Calculated properties

orthorhombic GeZnSSe in Amm2; rev-vdW-DF2; density of states within about 0.2 eV of the Fermi level: 0.300 states/eV per atom; mean Fermi velocity: 4.706 10⁵ m/s
cubic TiEuO3, at 12 GPa; PBEsol; largest spin moment on one atom: 6.483 μB